W2C (P-31m), vacancy-assisted hafnium migration, substituting for W, as a complex with a vacant W site by optB86b-vdW on r²SCAN geometries (remark: not checked against measurements) => solute–vacancy binding enthalpy at 0 K (positive when the pair is bound) 0.08 eV
Au (Fm-3m), vacancy-assisted silicon migration, substituting for Au, as a complex with a vacant Au site by optB86b-vdW on r²SCAN geometries (remark: not checked against measurements; the host rearranges differently round the pair and the lone vacancy) => solute–vacancy binding enthalpy at 0 K (positive when the pair is bound) 0.05 eV
TaN (P-62m), La migration by the vacancy mechanism, on Ta's site, paired with a vacancy of Ta by RPBE on r²SCAN geometries (remark: not checked against measurements; may not be converged with the cell's size; a structure wasn't relaxed in its final electronic state) => solute–vacancy binding enthalpy at 0 K (positive when the pair is bound) 0.35 eV
IrSi (Pnma), vacancy-assisted hafnium migration, Ir-substitutional, in a pair with V_Ir, axes chosen so that c > a > b by r2SCAN (remark: not checked against measurements) => solute–vacancy binding enthalpy at 0 K (positive when the pair is bound) 0.37 eV
MoC (P-6m2), Hf migration by the vacancy mechanism, on Mo's site, paired with a vacancy of Mo by r2SCAN (remark: not checked against measurements) => solute–vacancy binding enthalpy at 0 K (positive when the pair is bound) 0.47 eV
Ta2C (P-3m1), V migration by the vacancy mechanism, on Ta's site, paired with a vacancy of Ta by optB86b-vdW on r²SCAN geometries (remark: not checked against measurements) => solute–vacancy binding enthalpy at 0 K (positive when the pair is bound) 0.08 eV
Ta2AlC (P63/mmc), vacancy-assisted rhodium migration, substituting for Al, as a complex with a vacant Al site by RPBE on r²SCAN geometries (remark: not checked against measurements; the host rearranges differently round the pair and the lone vacancy) => solute–vacancy binding enthalpy at 0 K (positive when the pair is bound) -0.13 eV
NbAl3 (I4/mmm), vacancy-assisted nickel migration, substituting for Al, as a complex with a vacant Al site by r2SCAN (remark: not checked against measurements) => solute–vacancy binding enthalpy at 0 K (positive when the pair is bound) -0.20 eV
VN (P-6m2), vacancy-assisted tantalum migration, V-site substitutional–vacancy pair, vacancy also on the V site by optB86b-vdW on r²SCAN geometries (remark: not checked against measurements) => solute–vacancy binding enthalpy at 0 K (positive when the pair is bound) 0.60 eV
AuAl2 (Fm-3m), vacancy-assisted manganese migration, substituting for Al, as a complex with a vacant Al site by optB86b-vdW on r²SCAN geometries (remark: not checked against measurements) => solute–vacancy binding enthalpy at 0 K (positive when the pair is bound) 0.02 eV
RhAl (Pm-3m), Cu migration by the vacancy mechanism, on Al's site, paired with a vacancy of Al by r2SCAN (remark: not checked against measurements) => solute–vacancy binding enthalpy at 0 K (positive when the pair is bound) -0.15 eV
CoSi2 (Fm-3m), vacancy-assisted cadmium migration, substituting for Si, as a complex with a vacant Si site by RPBE on r²SCAN geometries (remark: not checked against measurements; a structure wasn't relaxed in its final electronic state; the host rearranges differently round the pair and the lone vacancy) => solute–vacancy binding enthalpy at 0 K (positive when the pair is bound) 0.88 eV